First-principles data

| compound | symmetry | system | functional | remark | result |
|---|---|---|---|---|---|
| Si (silicon) | - | tellurium-vacancy complex (Te_{Si}–Va_{Si}), charge +1, spin 1/2, about Cs symmetry, nucleus: Si with 4 Si at 2.35 to 2.36 Å, 5.91 Å from the atom with the most spin, mean of 2 alike | HSE06 | - | site spin magnetisation (Voronoi-cell integration) 0.015 electrons; local s-channel spin population (PAW-sphere projection) 0.001 electrons; p contribution to the site's PAW-sphere spin magnetisation 0.006 electrons; d-projected spin magnetization within the atom's PAW sphere 0.001 electrons |
| 4H-silicon carbide | P6₃mc | copper at the silicon position (Cu_{Si}), 4H polytype, charge -1, spin 1, on the hexagonal site of Si, about C3v symmetry, nucleus: Cu with 4 C at 2.00 to 2.03 Å, part of the defect and with the most spin | r2SCAN on HSE06 geometries | not fully relaxed | site spin magnetisation (Voronoi-cell integration) 0.582 electrons |
| Si₂N₂O (disilicon dinitride oxide) | Cmc2₁ | antimony at the silicon position (Sb_{Si}), charge 0, spin 1/2, about C1 symmetry, nucleus: Si with 1 O at 1.63 Å and 3 N at 1.69 to 1.72 Å, 3.07 Å from the atom with the most spin | PBEsol on HSE06 geometries | - | site spin magnetisation (Voronoi-cell integration) 0.006 electrons |
| HfZrO4 | Pc | vacancy of O next to a vacancy of O, polar orthorhombic phase, Hf and Zr in alternate (001) planes, charge +1, spin 1/2, on the O site with 1 Hf and 2 Zr at a mean 2.11 Å and the O site with 2 Hf and 2 Zr at a mean 2.19 Å, about C1 symmetry, nucleus: Hf with 7 O at 2.04 to 2.26 Å, 6.5 Å from the atom with the most spin | DD-PBE0 on HSE06 geometries | - | site spin magnetisation (Voronoi-cell integration) 0.003 electrons |
| β-silicon nitride | - | defect pair of boron at the silicon position and carbon at the silicon position (B_{Si}–C_{Si}), charge 0, spin 1/2, about C1 symmetry, nucleus: Si with 4 N at 1.72 to 1.73 Å, 1.72 Å from the atom with the most spin, the higher in isotropic coupling's size of 2 such | HSE06 | - | site spin magnetisation (Voronoi-cell integration) 0.008 electrons; local s-channel spin population (PAW-sphere projection) -0.004 electrons; p contribution to the site's PAW-sphere spin magnetisation -0.006 electrons; d-projected spin magnetization within the atom's PAW sphere 0.009 electrons |
| beta-gallium oxide | - | defect pair of fluorine at the oxygen position and nitrogen at the oxygen position (F_{O}–N_{O}), charge +1, spin 1/2, on the O site with 3 Ga at a mean 1.91 Å and the O site with 3 Ga at a mean 1.87 Å, about C1 symmetry, nucleus: Ga with 1 N at 1.93 Å and 4 O at 1.94 to 2.08 Å, 1.93 Å from the atom with the most spin | HSE06 | - | site spin magnetisation (Voronoi-cell integration) -0.004 electrons; local s-channel spin population (PAW-sphere projection) -0.007 electrons; p contribution to the site's PAW-sphere spin magnetisation -0.008 electrons; d-projected spin magnetization within the atom's PAW sphere 0.005 electrons |
| zinc-blende SiGe | F-43m | interstitial H, an ordered alloy, charge 0, spin 1/2, about C3v symmetry, nucleus: Ge with 4 Si at 2.41 to 2.75 Å, with the most spin | r2SCAN on HSE06 geometries | this charge is never the stable one; probably depends on the cell's size; sensitive to the k-mesh | site spin magnetisation (Voronoi-cell integration) 0.136 electrons |
| α-quartz silica | - | yttrium at the silicon position (Y_{Si}), charge 0, spin 1/2, about C1 symmetry, nucleus: Y with 6 O at 2.02 to 2.88 Å, part of the defect, 2.59 Å from the atom with the most spin | r2SCAN on HSE06 geometries | - | site spin magnetisation (Voronoi-cell integration) -0.006 electrons |
| monoclinic hafnium oxide | - | defect pair of interstitial hydrogen and interstitial hydrogen (Hᵢ–Hᵢ), charge +1, spin 1/2, about C1 symmetry, nucleus: Hf with 7 O at 2.05 to 2.26 Å, 5.64 Å from the atom with the most spin | r2SCAN on HSE06 geometries | this charge is never the stable one | site spin magnetisation (Voronoi-cell integration) 0.011 electrons |
| indium gallium zinc oxide | No. 10 | Tc-for-Ga substitution, Ga and Zn ordered in rows, charge +3, spin 1/2, about Cs symmetry, nucleus: Tc with 5 O at 1.76 to 2.11 Å, part of the defect and with the most spin | PBEsol on HSE06 geometries | - | site spin magnetisation (Voronoi-cell integration) 0.635 electrons |
| zinc-blende GaP | F-43m | vacancy of P, charge -2, spin 1/2, about C2 symmetry, nucleus: Ga with 3 P at 2.39 to 2.58 Å and 1 Ga at 2.73 Å, 3.25 Å from the atom with the most spin, mean of 2 alike | r2SCAN on HSE06 geometries | this charge is never the stable one | site spin magnetisation (Voronoi-cell integration) 0.070 electrons |
| rutile tin dioxide | - | nitrogen at the oxygen position (N_{O}), charge +2, spin 1/2, about C1 symmetry, nucleus: Sn with 5 O at 1.94 to 2.44 Å and 1 N at 2.06 Å, 2.06 Å from the atom with the most spin | HSE06 | this charge is never the stable one | site spin magnetisation (Voronoi-cell integration) -0.006 electrons; local s-channel spin population (PAW-sphere projection) -0.007 electrons; p contribution to the site's PAW-sphere spin magnetisation -0.007 electrons; d-projected spin magnetization within the atom's PAW sphere 0.003 electrons; f-projected spin magnetization within the atom's PAW sphere 0.004 electrons |